[HSE06] LuWO4Cl (P-1, no. 2), neutral missing Cl atom (V(Cl)), 42 atoms per supercell, pure elements as reference (remark: doubtful: it includes the strain energy of another functional's geometry): formation energy = 3.45 eV
[SevenNet-0 (machine-learned potential)] Ce4Cu4O4TeS3 (I4mm, no. 107): formation energy = -1.94 eV per atom
[r2SCAN] BaMg2S3 (Immm), neutral Ba vacancy, 30-atom cell: mean outward shift of the defect site's first shell of neighbours = 0.092 Å, largest shift of a host atom = 0.207 Å
[r2SCAN] La3Pt4 (R-3), Pd substituting for Pt (site 2 of 3), 1 in 16: density of states within about 0.4 eV of the Fermi level = 0.487 states/eV per atom
[PET-MAD-S 1.6 (machine-learned potential)] SrInN (P4/nmm, no. 129): volume = 20.9 Å³ per atom
[r2SCAN] LuVO3 perovskite, (001) surface, 5.1 Å thick: surface energy = 1.65 J/m²
[r2SCAN] Ti2Pt3Cu3 (R32, no. 155), (10-10) surface, 4.0 Å thick: work function = 4.36 eV
[r2SCAN] UCu2Si2 (I4/mmm), (100) surface, 5.8 Å film (remark: doubtful): work function = 4.05 eV
[PBEsol] Ti4GaSn (P-6m2, no. 187), (11-20) surface, 6.9 Å thick: surface energy = 1.76 J/m²
[BEEF-vdW] SrCu3 (C2/m, no. 12): density of states within about 0.4 eV of the Fermi level = 0.442 states/eV per atom
[SCAN+rVV10] Ti3Mo5 (Im-3m, no. 229): density of states within about 0.4 eV of the Fermi level = 1.164 states/eV per atom
[BEEF-vdW] Ga3N2P (Imm2), (100) surface, 6.8 Å film: ionization energy = 5.67 eV
[r2SCAN] nickel orthosilicate spinel, Ag on the Si site (Ag(Si)), 1 of 4 replaced: substitution energy = 9.20 eV
[r2SCAN] Ti4Al (C2/c): lattice constant a = 7.156 Å, lattice constant b = 13.26 Å, lattice constant c = 4.464 Å
[rev-vdW-DF2] LiYPo2 (R-3m, no. 166) (remark: doubtful: it includes the strain energy of another functional's geometry): formation energy = -1.11 eV per atom
[r2SCAN+rVV10] ScGa2AlN4 (Cmmm), Ti substituting for Ga, 1 in 8: substitution energy = -2.64 eV
[r2SCAN] Mg2Si (Pnma), Cd substituting for Mg (13-fold site), 1 in 32: lattice constant a = 7.006 Å, lattice constant b = 4.197 Å, lattice constant c = 7.993 Å, mean distance from the doped site to its 13 nearest neighbours = 3.174 Å, change in volume per atom = 0.206 %
[PBEsol] Ti2W2CrMoCo10 (Imm2, no. 44): density of states within about 0.4 eV of the Fermi level = 1.075 states/eV per atom, spin polarisation near the Fermi level = 4.05 %, largest spin moment on one atom = 1.395 μB, energy of mixing from TiWMoCo5 and TiWCrCo5 in the Amm2 structure = -0.646 meV/atom
[r2SCAN] GaAl2As3 (P63mc, no. 186), (10-10) surface, 3.5 Å thick: surface energy = 0.58 J/m²
[r2SCAN] Sr2Mn3As2O2 (I4/mmm, no. 139), (100) surface, 3.9 Å thick: magnetic moment = 1.66 μB per atom
[r2SCAN] Ru2PtNiAl4 (P4/mmm, no. 123), Li on the Ni site (Li(Ni)), 1 of 4 replaced: density of states within about 0.4 eV of the Fermi level = 0.268 states/eV per atom
[HSE06] SnSi5C3Ge3 (Pmm2, no. 25), As on the C site (As(C)) (site 1 of 3), 1 of 12 replaced (remark: doubtful: it includes the strain energy of another functional's geometry): substitution energy = -0.49 eV
[r2SCAN-L] TaPd6Te (P4/mmm, no. 123), neutral missing Pd atom (V(Pd)) (next to 8 Pd and 4 Te), 32-atom supercell: density of states within about 0.4 eV of the Fermi level = 0.526 states/eV per atom
[PBEsol+DMFT] FeB (Cmcm), Mg substituting for Fe, 1 in 12: largest lasting moment of a d shell in the paramagnet = 0.778 μB, largest instantaneous moment of a d shell = 1.821 μB